DFT results

At the HSE06 level, a (010) film of MnFe3Co (about 8 Å thick (on the ordered crystal's own axes), with Pd for the outermost Mn) (remark: doubtful) shows a work function of 4.57 eV.